Within HSE03, Pd5Mn (space group #65) is found to have a volume per atom of 15.1 Å3/atom.